Relaxed structures from a DFT study of Mg on Si's site at the C core of the 30° Shockley partial in SiC (F-43m)

They can include metastable forms and reference structures, such as a clean host or a free molecule. Learned potentials proposed many of the starting structures, and made any amorphous part.

The defect in the dipole's cell (C288MgSi287, charge -1, net moment 1 μB), relaxed in r2SCAN:
576
Lattice="16.4965 -15.1155 0.7512 15.6266 15.1155 -0.6638 0 0 12.3218" pbc="T T T"
C 9.607 7.238 -0.282
C 13.213 4.702 -0.154
Si 20.337 5.344 -0.165
C 20.32 7.221 -0.166
Si 11.403 7.854 -0.196
Si 22.091 7.854 -0.219
C 11.425 9.751 -0.171
C 18.569 4.712 -0.125
Si 14.994 5.329 -0.128
C 14.984 7.22 -0.134
Si 16.764 7.847 -0.126
C 16.771 9.735 -0.098
Si 13.221 10.37 -0.107
Si 18.549 10.361 -0.113
C 18.569 12.247 -0.056
C 13.27 12.262 -0.034
Si 15.069 12.898 -0.011
Si 20.632 -2.186 0.174
C 9.97 -0.469 0.22
C 22.52 -5.326 0.312
C 24.322 -2.756 0.33
Si 9.999 -2.282 0.258
Si 8.257 -4.834 0.39
Si 24.315 -4.677 0.382
C 8.28 -3.026 0.414
C 6.462 -5.402 0.469
Si 4.708 -2.231 0.572
Si 26.15 -2.173 0.653
C 4.708 -0.329 0.704
Si 3.029 0.326 0.764
C 31.683 -0.322 0.851
Si 29.929 0.316 0.901
C 3.229 2.216 0.92
C 26.305 -0.285 0.957
Si 5.057 2.825 0.979
Si 26.524 2.893 1.14
C 5.095 4.719 1.056
C 26.546 4.762 1.173
Si 6.902 5.331 1.179
Si 8.707 7.876 1.232
C 8.763 2.122 1.283
C 24.752 2.347 1.258
C 10.514 4.693 1.312
Si 22.993 5.384 1.291
C 22.983 7.248 1.304
C 7.313 -0.544 1.367
Si 10.544 2.789 1.355
Si 21.269 2.845 1.401
C 15.898 4.707 1.421
C 21.234 4.726 1.367
Si 12.303 5.324 1.369
Si 17.672 5.335 1.415
C 12.3 7.221 1.358
C 17.655 7.219 1.409
Si 14.088 7.846 1.402
Si 19.43 7.846 1.385
C 14.105 9.739 1.433
C 19.427 9.725 1.409
C 23.088 -0.307 1.489
Si 19.598 0.32 1.545
C 14.168 2.19 1.456
C 19.513 2.205 1.461
Si 15.939 2.82 1.463
Si 15.891 10.367 1.452
C 15.932 12.258 1.517
Si 17.718 12.894 1.51
C 12.52 -0.334 1.603
C 17.845 -0.318 1.574
Si 8.986 0.228 1.567
Si 14.268 0.303 1.567
Si 24.728 0.529 1.593
C 14.401 -12.904 1.696
Si 16.185 -12.272 1.675
C 16.232 -10.383 1.732
Si 18.019 -9.754 1.742
Si 16.22 -4.72 1.734
C 16.175 -2.836 1.681
Si 12.606 -2.219 1.704
Si 17.941 -2.203 1.677
Si 12.692 -9.74 1.782
C 12.693 -7.863 1.8
C 18.033 -7.863 1.762
Si 14.467 -7.233 1.766
Si 19.821 -7.236 1.795
C 14.449 -5.352 1.751
C 19.812 -5.344 1.775
Si 10.896 -4.755 1.831
Si 21.598 -4.708 1.823
C 10.868 -2.894 1.804
C 21.557 -2.819 1.758
Si 23.334 -2.156 1.782
C 23.411 -7.872 1.914
Si 9.138 -7.259 1.908
C 9.13 -5.4 1.929
Si 7.361 -2.341 1.903
C 25.22 -5.325 1.959
Si 5.573 -4.772 2.024
Si 27.026 -4.726 2.109
C 5.582 -2.904 2.063
C 27.067 -2.832 2.188
Si 5.766 0.27 2.173
Si 28.885 -2.217 2.266
C 2.177 -0.326 2.296
Si 0.435 0.316 2.338
C 29.031 -0.322 2.42
Si 27.297 0.323 2.507
C 5.975 2.153 2.512
C 27.378 2.223 2.649
Si 25.662 5.38 2.738
Si 7.813 2.735 2.756
Si 23.89 2.946 2.827
C 7.807 4.663 2.75
C 23.877 4.797 2.82
Si 9.602 5.314 2.825
C 9.606 7.228 2.798
C 11.473 2.176 2.945
C 22.163 2.225 2.941
C 13.214 4.702 2.928
Si 20.34 5.347 2.915
C 14.985 7.221 2.946
C 20.323 7.227 2.913
Si 11.401 7.851 2.885
Si 22.095 7.863 2.861
C 11.42 9.75 2.91
Si 22.223 0.334 3.039
C 16.852 2.196 3.015
Si 13.254 2.81 2.975
Si 18.614 2.83 2.995
C 18.572 4.714 2.954
Si 14.996 5.33 2.953
Si 16.766 7.848 2.954
C 16.776 9.738 2.982
Si 13.216 10.369 2.975
Si 18.557 10.364 2.967
C 18.596 12.256 3.022
C 15.193 -0.324 3.114
C 20.487 -0.308 3.113
Si 11.573 0.289 3.114
Si 16.942 0.31 3.099
C 13.26 12.262 3.05
Si 15.057 12.896 3.072
C 17.055 -12.904 3.206
Si 18.852 -12.272 3.218
C 13.518 -2.848 3.242
C 18.856 -2.831 3.242
Si 15.273 -2.208 3.209
C 9.778 -0.356 3.219
Si 13.529 -12.268 3.256
C 13.569 -10.38 3.306
C 18.903 -10.381 3.284
Si 15.348 -9.751 3.282
Si 20.701 -9.76 3.336
C 15.357 -7.864 3.301
Si 17.137 -7.234 3.299
C 17.123 -5.347 3.283
Si 13.556 -4.728 3.294
Si 18.902 -4.717 3.298
Si 9.951 -2.232 3.323
Si 20.628 -2.191 3.258
C 10.035 -7.875 3.421
C 20.72 -7.861 3.35
Si 11.808 -7.246 3.357
Si 22.515 -7.232 3.424
C 11.795 -5.376 3.352
C 22.52 -5.322 3.392
C 24.331 -2.746 3.407
C 6.457 -5.381 3.548
Si 8.225 -4.751 3.474
Si 24.318 -4.674 3.461
C 8.189 -2.846 3.491
Si 4.762 -2.246 3.648
Si 26.18 -2.185 3.731
C 4.92 -0.352 3.752
Si 3.134 0.305 3.827
C 31.651 -0.324 3.941
C 26.42 -0.317 4.05
Si 29.905 0.317 3.994
Si 24.774 0.527 3.958
C 3.253 2.201 3.993
Si 5.07 2.813 4.052
C 5.1 4.713 4.127
Si 26.538 2.9 4.226
C 24.781 2.34 4.345
C 26.552 4.766 4.257
Si 6.906 5.319 4.253
Si 8.707 7.874 4.311
C 8.744 2.126 4.393
C 10.514 4.692 4.396
C 21.233 4.729 4.447
Si 22.993 5.39 4.378
C 12.301 7.221 4.439
C 22.984 7.254 4.384
C 14.181 2.192 4.536
C 19.511 2.207 4.541
Si 10.547 2.789 4.452
Si 15.948 2.823 4.543
Si 21.266 2.848 4.484
C 15.902 4.709 4.501
Si 12.306 5.325 4.452
Si 17.675 5.337 4.495
C 17.657 7.221 4.489
Si 14.09 7.847 4.483
Si 19.432 7.848 4.465
C 14.107 9.739 4.512
C 19.429 9.727 4.492
Si 15.893 10.367 4.531
C 12.537 -0.334 4.645
C 23.196 -0.27 4.594
Si 14.284 0.305 4.628
Si 19.589 0.322 4.634
C 15.936 12.258 4.592
Si 17.723 12.896 4.583
C 17.842 -0.317 4.657
C 14.393 -12.904 4.778
Si 16.178 -12.27 4.757
C 16.228 -10.381 4.814
Si 18.015 -9.749 4.823
C 18.031 -7.859 4.843
Si 14.469 -7.234 4.848
C 14.453 -5.353 4.834
Si 16.222 -4.72 4.816
C 10.865 -2.87 4.841
C 16.177 -2.836 4.763
C 21.573 -2.803 4.838
Si 12.615 -2.217 4.768
Si 17.941 -2.202 4.759
Si 8.931 0.256 4.806
Si 12.697 -9.74 4.865
C 12.698 -7.866 4.885
Si 19.82 -7.231 4.876
C 19.815 -5.337 4.856
Si 10.897 -4.746 4.891
Si 21.603 -4.697 4.903
Si 23.363 -2.137 4.869
C 23.413 -7.881 4.986
Si 9.14 -7.255 4.97
C 9.132 -5.392 4.973
C 25.218 -5.327 5.039
Si 5.576 -4.769 5.114
Si 7.342 -2.299 5.127
Si 27.024 -4.727 5.195
C 5.579 -2.903 5.17
C 27.061 -2.834 5.282
C 2.196 -0.323 5.341
Si 28.878 -2.211 5.355
Si 0.448 0.316 5.395
Si 5.718 0.293 5.387
C 29.006 -0.316 5.525
Si 27.251 0.336 5.608
C 5.952 2.182 5.603
C 7.339 -0.489 5.684
C 27.378 2.228 5.736
C 7.803 4.681 5.83
Si 25.658 5.386 5.818
Si 7.804 2.76 5.858
Si 23.895 2.907 5.896
C 23.881 4.778 5.895
Si 9.602 5.323 5.909
C 9.607 7.234 5.878
Si 22.094 7.862 5.941
C 11.501 2.186 6.023
C 22.16 2.227 6.016
C 13.223 4.711 6.009
C 18.573 4.715 6.035
Si 15.002 5.336 6.034
Si 20.34 5.348 5.996
C 14.988 7.224 6.027
C 20.323 7.227 5.994
Si 11.404 7.853 5.966
Si 16.768 7.85 6.035
C 11.425 9.75 5.99
Si 18.553 10.364 6.048
Si 22.257 0.346 6.102
C 16.855 2.198 6.098
Si 13.27 2.822 6.056
Si 18.616 2.832 6.077
C 16.774 9.737 6.063
Si 13.221 10.37 6.055
C 18.574 12.249 6.103
C 13.27 12.262 6.128
C 9.979 -0.363 6.228
C 15.19 -0.321 6.191
C 20.503 -0.3 6.178
Si 11.673 0.295 6.179
Si 16.94 0.311 6.18
Si 15.07 12.898 6.151
C 17.059 -12.904 6.28
Si 13.528 -12.268 6.341
Si 18.857 -12.273 6.291
C 13.512 -2.843 6.317
C 18.859 -2.828 6.322
Si 15.27 -2.205 6.288
Si 20.632 -2.184 6.335
C 13.57 -10.381 6.39
C 18.904 -10.381 6.357
Si 15.348 -9.75 6.365
Si 20.702 -9.761 6.41
C 15.358 -7.864 6.384
C 20.72 -7.861 6.427
Si 11.804 -7.239 6.434
Si 17.138 -7.233 6.381
C 11.787 -5.367 6.423
C 17.125 -5.346 6.365
Si 13.552 -4.724 6.372
Si 18.904 -4.715 6.379
Si 10.002 -2.25 6.393
C 10.026 -7.858 6.501
Si 22.514 -7.23 6.498
C 22.518 -5.323 6.469
Si 8.26 -4.811 6.544
Si 24.314 -4.676 6.541
C 8.281 -2.991 6.545
C 24.322 -2.755 6.49
C 6.467 -5.39 6.627
Si 4.714 -2.229 6.729
Si 26.15 -2.172 6.813
C 4.74 -0.333 6.845
Si 3.053 0.323 6.919
C 31.684 -0.322 7.016
C 26.304 -0.285 7.118
Si 29.93 0.317 7.064
C 3.234 2.215 7.077
Si 5.059 2.83 7.134
C 5.095 4.726 7.209
Si 26.524 2.894 7.301
C 26.547 4.763 7.335
Si 6.901 5.345 7.327
C 7.382 -0.489 7.423
C 8.783 2.157 7.446
C 24.752 2.348 7.42
Si 8.707 7.882 7.39
Si 10.563 2.81 7.525
C 10.525 4.71 7.473
C 21.236 4.73 7.528
Si 12.312 5.334 7.533
Si 22.995 5.39 7.452
C 12.306 7.229 7.52
C 22.985 7.256 7.464
Si 19.435 7.853 7.545
C 23.088 -0.306 7.65
C 14.185 2.198 7.619
C 19.515 2.207 7.623
Si 15.949 2.826 7.626
Si 21.27 2.848 7.562
C 15.905 4.713 7.582
Si 17.677 5.341 7.576
C 17.661 7.226 7.57
Si 14.093 7.852 7.564
C 14.109 9.744 7.594
C 19.436 9.734 7.569
Si 15.896 10.37 7.614
C 12.564 -0.326 7.74
C 17.846 -0.316 7.737
Si 9.042 0.264 7.707
Si 14.293 0.309 7.72
Si 19.599 0.322 7.707
C 15.939 12.261 7.679
Si 17.729 12.897 7.671
Si 16.185 -12.272 7.837
C 16.176 -2.834 7.843
Si 17.942 -2.201 7.839
Si 24.728 0.529 7.754
C 14.402 -12.904 7.858
C 16.232 -10.382 7.894
Si 18.019 -9.753 7.904
Si 12.693 -9.739 7.945
C 18.033 -7.862 7.924
Si 14.467 -7.232 7.928
C 14.45 -5.35 7.913
C 19.812 -5.342 7.936
Si 16.221 -4.718 7.896
C 10.875 -2.881 7.93
C 21.557 -2.817 7.919
Si 12.617 -2.21 7.855
Si 23.334 -2.155 7.942
C 12.695 -7.862 7.962
Si 19.821 -7.234 7.956
Si 10.9 -4.741 7.976
Si 21.598 -4.706 7.983
Si 7.373 -2.284 8.024
C 23.41 -7.862 8.06
Si 9.138 -7.244 8.068
C 9.13 -5.377 8.085
C 25.221 -5.321 8.118
Si 5.584 -4.756 8.183
C 5.6 -2.885 8.217
Si 27.027 -4.723 8.27
C 27.068 -2.83 8.349
Si 5.82 0.293 8.288
Si 28.886 -2.216 8.427
C 2.198 -0.324 8.455
Si 0.448 0.316 8.498
C 29.031 -0.322 8.581
Si 27.298 0.324 8.668
C 5.987 2.176 8.657
C 27.379 2.224 8.81
Si 7.826 2.8 8.913
C 7.798 4.718 8.88
Si 25.662 5.385 8.898
Si 23.89 2.949 8.988
C 23.877 4.8 8.98
Si 9.602 5.335 8.983
C 9.609 7.244 8.956
Si 11.405 7.859 9.046
Si 22.099 7.872 9.021
C 11.485 2.19 9.099
C 22.163 2.226 9.102
Si 13.256 2.819 9.136
C 13.221 4.711 9.089
C 18.574 4.717 9.116
Si 15 5.336 9.114
Si 20.342 5.351 9.076
C 14.99 7.226 9.107
C 20.326 7.233 9.074
Si 16.77 7.853 9.115
C 16.782 9.743 9.143
C 11.423 9.757 9.071
Si 13.219 10.373 9.136
Si 18.565 10.371 9.128
C 9.912 -0.382 9.193
Si 11.595 0.292 9.24
Si 22.222 0.334 9.2
C 16.855 2.199 9.179
Si 18.616 2.832 9.158
C 13.263 12.265 9.211
C 18.612 12.264 9.183
Si 15.061 12.898 9.232
C 15.192 -0.32 9.279
C 20.486 -0.307 9.276
Si 16.941 0.312 9.264
C 17.06 -12.904 9.366
Si 13.53 -12.267 9.417
Si 18.858 -12.273 9.376
C 18.906 -10.381 9.444
Si 15.348 -9.75 9.444
C 17.123 -5.346 9.445
C 13.515 -2.843 9.401
C 18.855 -2.83 9.404
Si 15.27 -2.205 9.371
Si 20.628 -2.191 9.42
C 13.569 -10.379 9.468
Si 20.704 -9.757 9.493
C 15.357 -7.863 9.464
C 20.722 -7.859 9.51
Si 11.806 -7.237 9.515
Si 17.137 -7.233 9.461
C 11.791 -5.366 9.505
Si 13.554 -4.723 9.453
Si 18.902 -4.717 9.46
Si 9.973 -2.186 9.455
C 10.034 -7.868 9.578
Si 22.517 -7.229 9.581
C 22.522 -5.32 9.551
Si 8.227 -4.718 9.633
Si 24.319 -4.672 9.621
C 8.193 -2.786 9.644
C 24.332 -2.744 9.568
C 6.463 -5.368 9.708
Si 4.787 -2.236 9.806
Si 26.18 -2.184 9.891
C 4.978 -0.341 9.908
Si 3.16 0.308 9.985
C 31.656 -0.322 10.098
Si 24.774 0.528 10.118
C 26.42 -0.316 10.21
Si 29.908 0.318 10.153
C 3.261 2.203 10.152
Si 5.077 2.819 10.202
C 5.105 4.718 10.285
Si 26.538 2.901 10.386
C 26.552 4.768 10.416
Si 6.91 5.333 10.408
C 8.702 2.315 10.478
C 24.781 2.341 10.505
Si 22.992 5.391 10.539
C 22.983 7.256 10.544
Si 8.709 7.88 10.472
Si 10.504 2.803 10.584
Si 21.265 2.847 10.645
C 10.524 4.716 10.552
C 21.233 4.73 10.608
Si 12.305 5.334 10.61
C 12.306 7.23 10.599
Si 19.432 7.848 10.627
Si 14.092 7.851 10.643
C 14.175 2.192 10.697
C 19.51 2.206 10.704
Si 15.943 2.822 10.705
C 15.901 4.709 10.662
Si 17.674 5.337 10.656
C 17.657 7.222 10.651
C 14.11 9.743 10.673
C 19.431 9.728 10.655
Si 15.896 10.37 10.692
Si 17.728 12.898 10.742
C 12.522 -0.334 10.81
C 17.837 -0.318 10.822
C 23.196 -0.27 10.756
Si 14.267 0.304 10.795
Si 19.586 0.321 10.797
C 15.939 12.26 10.752
C 14.395 -12.903 10.939
Si 16.181 -12.27 10.917
C 16.173 -2.835 10.926
Si 12.604 -2.213 10.929
Si 17.938 -2.202 10.921
Mg 8.88 0.267 10.868
C 16.23 -10.38 10.974
Si 12.696 -9.736 11.026
Si 18.018 -9.75 10.983
C 12.695 -7.86 11.044
C 18.033 -7.859 11.004
Si 14.467 -7.231 11.009
Si 19.823 -7.232 11.037
C 14.449 -5.35 10.996
C 19.816 -5.338 11.017
Si 10.893 -4.735 11.046
Si 16.22 -4.719 10.978
C 10.858 -2.866 10.997
C 21.574 -2.805 11
Si 23.363 -2.137 11.03
C 23.414 -7.87 11.147
Si 9.138 -7.249 11.127
C 9.128 -5.385 11.13
Si 21.605 -4.7 11.064
C 25.22 -5.322 11.2
Si 5.579 -4.771 11.277
C 5.583 -2.902 11.336
Si 7.361 -2.312 11.329
Si 27.025 -4.724 11.355
C 27.062 -2.831 11.443
Si 28.879 -2.209 11.515
C 2.202 -0.321 11.495
Si 0.451 0.316 11.551
Si 5.702 0.323 11.581
C 29.006 -0.315 11.684
Si 27.251 0.336 11.768
C 5.947 2.195 11.765
C 27.378 2.229 11.896
Si 7.803 2.78 11.973
C 7.795 4.703 12.003
Si 25.657 5.386 11.977
C 7.188 -0.593 12.122
Si 23.895 2.906 12.057
C 23.88 4.776 12.055
Si 9.599 5.325 12.063
C 11.464 2.168 12.172
C 22.16 2.226 12.177
Si 13.243 2.808 12.209
Si 18.611 2.829 12.238
C 20.503 -0.302 12.339
Si 11.607 0.269 12.336
Si 16.929 0.309 12.344
Si 22.256 0.345 12.263
C 16.849 2.195 12.259
C 17.062 -12.904 12.44
C 15.172 -0.322 12.36
Si 13.528 -12.267 12.501
Si 18.861 -12.273 12.451
C 13.569 -10.379 12.549
C 18.907 -10.382 12.518
Si 15.348 -9.75 12.525
C 15.358 -7.863 12.544
Si 17.138 -7.234 12.541
C 17.124 -5.347 12.525
Si 13.547 -4.722 12.535
Si 18.904 -4.716 12.54
C 13.502 -2.842 12.483
C 18.858 -2.829 12.482
Si 15.261 -2.206 12.451
Si 20.707 -9.764 12.572
C 20.723 -7.864 12.59
Si 11.8 -7.235 12.595
C 11.78 -5.36 12.587
C 10.025 -7.859 12.658
Si 22.517 -7.235 12.664
